crystal & space group & case & functional & remark & result \\
\hline
the reaction SiH3SiHSiH3* → SiH3SiH* + SiH3* on Si-terminated HfSi(210) (axes b < c < a) & - & - & rev-vdW-DF2 & - & length of the breaking Si-Si bond at the TS 4.01 Å; ν_imag of the transition state (magnitude, slab frozen) 112 1/cm; q_ads(TS), net Bader charge -1.26 e; change in forward activation energy on including zero-point energy -0.04 eV \\
CoAl (cobalt aluminide) & Pm-3m & randomly located aluminum vacancy defects (V_Al), defect concentration 6% on the Al sublattice, 2.8 per 100 sites overall, FM starting configuration & r2SCAN on PBEsol geometries & this functional tends to overestimate metals' moments & density of states at the Fermi level 0.22 states/(eV atom) \\
zinc-blende cadmium(II) sulfide & - & Pd in an interstitial position (Pd_{i}) & DD-RSH-CAM & a lower state may be missing; less sure for a partly filled d or f shell; a charge may not be stable; this method missed its lab check & (2+/1+) charge transition level above the VBM 0.19 eV; (2+/1+) charge transition level below the CBM 2.49 eV \\
GaAl7N8 & Cm & Ar in an interstitial position (Ar_{i}), atomically ordered alloy & DD-RSH-CAM & the carriers may be the host's own; a lower state may be missing; a charge may not be stable; this method missed its lab check on levels & E_ZPL (electron capture, initial charge +1) 4.15 eV; lattice relaxation energy for electron capture by the +1 charge state 1.30 eV; average vibrational quantum for electron capture by a centre of charge +1 80 meV; lower-bound estimate of the Huang–Rhys parameter S for electron trapping in charge state +1 16.2; configuration-coordinate crossing-point barrier for electron capture by the +1 charge state 1.56 eV; emission maximum assuming radiative electron capture by a center of charge +1 2.85 eV \\
Al2O3-covered GaN(0001) & - & Ga atom (bonded to 3 N at 1.88 to 1.89 Å; 2.4 Å from the defect's centre; 1.2 Å into the GaN from the interface at the Ga face (0001) of GaN) at an O vacancy (charge +2; 1.1 Å into the amorphous Al2O3 from the interface at the Ga face (0001) of GaN) in a stack & PBEsol ΔSCF on HSE06 geometries & atoms' shifts narrowly missed their lab check; one small model of the interface; the glass has partly ordered; includes a wider rearrangement of the stack & Ga 2p chemical shift relative to the same atom in the absence of the defect 1.00 eV; Ga 2p initial-state shift referenced to the same atom without the defect 1.24 eV; screening part of the defect-induced Ga 2p core-level shift (same atom, with vs. without the defect) -0.24 eV \\
migration of the O atom deeper into Rh at its (100) surface & - & oxygen at 1.7 atoms per nm², moving from its lowest energy minimum at depths up to 2.15 Å to its lowest at depths of 2.15 to 4.3 Å & RPBE on rescaled rev-vdW-DF2 geometries & not checked against measurements; the saddle leads to a state with a displaced host atom; not the effective barrier, as the route passes a lower minimum that would trap the atom & saddle-point energy relative to the initial site, ZPE not included 2.16 eV \\
F-43m AlAs host with cadmium incorporated at 3.12% of the aluminum lattice positions (6.8×10²⁰ cm⁻³) & - & periodic charge-neutral doping, pristine r2SCAN lattice constants, SOC not included & LAK on r2SCAN geometries & the same calculation in HSE06 missed its lab check & theoretical doping-induced band gap change between the host-like band edges -0.111 eV \\
vapor-phase SiHCl insertion into a bond of Si(CH3)4 producing CH3SiHClSi(CH3)2CH3 & - & - & transition-state theory with Eckart tunneling on ωB97M-V//ωB97X-D3(BJ) & this method missed its lab check on rates; may be far slower at low pressure & log10 P_rxn (per collision, T = 100 °C, high-pressure limit) -15.5; log10 P_rxn (per collision, T = 200 °C, high-pressure limit) -13.4; log10 P_rxn (per collision, T = 300 °C, high-pressure limit) -11.9; log10 P_rxn (per collision, T = 400 °C, high-pressure limit) -10.9 \\
bare Cu(111) & - & Al atom (bonded to 9 Cu of the surface) of the adsorbed product of the step AlMe* → Al* + Me* (earlier: AlMe3 monomer dissociates at its bond to Me, then the fragment gives Me to the face), coverage 1.14 per nm² & r2SCAN ΔSCF on r2SCAN+rVV10 geometries & not checked against measurements; the product may have lower forms & core-level Al 2p3/2 binding-energy shift (relative to Al bonded to 3 C in gaseous AlMe3, after adding the adsorbate-free surface's work function) -2.15 eV; initial-state part of the Al 2p3/2 shift (relative to Al bonded to 3 C in gaseous AlMe3, after adding the adsorbate-free surface's work function) 1.63 eV; final-state (screening) part of the Al 2p3/2 shift (relative to Al bonded to 3 C in gaseous AlMe3, after adding the adsorbate-free surface's work function) -3.78 eV \\
α-cristobalite SiO2(101) with a single-silanol surface concentration of 4.9 × 10¹⁴ cm⁻² & - & reaction O-TaCl4* + H2 → O-TaHCl3* + HCl (co-reactant's ligand exchange; following O-H* + TaCl5 → O-TaCl4* + HCl; the grafted Ta is bonded to one O and one OH of the surface), computational cell spanning 1.63 nm^2 & HSE06-D3(BJ)//r2SCAN+rVV10 & - & theoretical pre-reaction bandgap of the thin slab with surface states included 4.25 eV; ε_HOMO of the starting slab relative to the vacuum level -8.60 eV; energy of the slab's lowest unoccupied state relative to the vacuum level before reaction -4.35 eV; theoretical thin-slab band gap including surface states at the transition state 4.47 eV; theoretical thin-slab band gap including surface states after the reaction and removal of any gaseous product 4.63 eV; highest occupied level of the slab relative to the vacuum level after the reaction and removal of any gaseous product -8.22 eV \\
AlN (aluminum nitride) & - & Li–Li defect pair (LiAl–LiAl), charge-state-specific ground-state geometry & DD-r2SCAN & the spin is unsure; not checked against measurements & lowest diagonal component of the elastic dipole tensor in its principal axes, for charge state -1 and a Fermi level at the valence band edge (positive if it swells the crystal) 5.4 eV; intermediate principal value of the elastic dipole tensor (positive = expansive) for charge state -1, Fermi level at the VBM 7.8 eV; largest eigenvalue of the defect force-dipole tensor at charge -1, with the Fermi level at the valence band edge (positive when the defect expands the lattice) 24.0 eV \\
WC (tungsten carbide) & P-6m2 & structure type WC, uniaxial strain ⊥ (10-10), laterally clamped & DFT (r2SCAN) & - & relative change in volume ΔV/V_0 under 18% tensile strain 18.0 %; relative change in volume ΔV/V_0 under 21% tensile strain 21.0 %; relative change in volume ΔV/V_0 under 24% tensile strain 24.0 %; relative change in volume ΔV/V_0 under 27% tensile strain 27.0 % \\